Computed values

Formula & Space group & System & Theory & Remark & Result \\
\hline
hexagonal TlMgY(11$\bar{2}$1) surface & No. 189 & top layer half a plane of MgTl, then Y and, on the other side, top layer half a plane of MgTl, then 2 Tl & DFT-r2SCAN & - & mean specific surface energy 1.14 J/m2; mean direction-averaged surface stress (tensile positive) 0.9 N/m \\
orthorhombic divanadium trioxide(110) surface & No. 45 & top layer O, then VO, from the bulk band edges & DFT-HSE06 & - & EA 2.75 eV \\
CuPt-ordered InAs$_{0.5}$P$_{0.5}$ & - & Fe substitutional on In (Fe$_{\mathrm{In}}$), Wyck. 3a, frac. coords. 0 0 0.5 & r2SCAN+rVV10 with HSE06 band edges & - & E(-/0) - E$_{VBM}$ 0.64 eV; E$_{CBM}$ - E(-/0) 0.19 eV \\
monoclinic SnGaPt$_{2}$(100) surface & No. 11 & top layer 2 Pt, then Sn & DFT-r2SCAN & - & work function Φ 4.72 eV \\
orthorhombic AlInCaS$_{4}$(010) surface & No. 63 & top layer 2 S, then InAl & DFT-r2SCAN & - & surface relaxation Δz of the outer S atoms (relative to the slab center, outward positive) 0.03 Å \\
In2Te5(II) & C2/c & (001) surface, ending in Te over Te and In & r2SCAN+rVV10 & - & cleavage energy per unit area 20.3 meV/Å^2; mean in-plane tensile surface stress 0.0 N/m \\
tetragonal Ga$_{2}$CoMn(100) surface & No. 123 & top layer MnCo, then 2 Ga & DFT-r2SCAN & - & work function Φ 3.99 eV \\
orthorhombic In$_{4}$Ba$_{5}$Te$_{4}$S$_{7}$(010) surface & No. 44 & top layer Te, then In, from the bulk band edges & DFT-HSE06 & - & VBM depth below vacuum 5.72 eV \\
aluminium nitride & - & Ti interstitial (Ti$_{\mathrm{i}}$) & r2SCAN with HSE06 band edges & - & E$_{ZPL}$ (electron capture, initial charge +3) 3.26 eV; reorganisation energy λ for electron capture by a centre of charge +3 0.75 eV; PL peak position for radiative electron capture by the +3 charge state 2.50 eV; emission FWHM at 300 K for electron capture in charge state +3 0.63 eV \\
monoclinic NaCaSiO$_{4}$H & No. 4 & O self-interstitial (O$_{\mathrm{i}}$) & r2SCAN with HSE06 band edges & further charges may be stable & number of unpaired electrons (q = +1) 1; number of unpaired electrons (q = 0) 0.00; number of unpaired electrons (q = -2) 0.00 \\
defect chalcopyrite zinc aluminum selenide & - & Si substitutional on Al (Si$_{\mathrm{Al}}$), Wyckoff site 2c, atomic coordinates 0, 0.5, 0.25 & DD-RSH-CAM & - & E(-/+) - E$_{VBM}$ 3.15 eV; E$_{CBM}$ - E(-/+) 0.76 eV \\
YAl₃N₄ & Cm, monoclinic & substitutional manganese impurity at the yttrium site & DFT-HSE06 & - & zero-phonon line (ZPL) for hole capture at q = -1 2.06 eV; d$_{FC}$ (hole capture, initial charge state -1) 0.77 eV; average vibrational quantum for hole capture by a center of charge -1 74 meV; lower-bound Huang-Rhys factor for capture of a hole by the defect with charge -1 10.4; classical barrier height E$_{b}$ for nonradiative h⁺ capture at q = -1 0.54 eV; PL band maximum ħω_max for radiative capture of a VBM hole in charge state -1 1.29 eV \\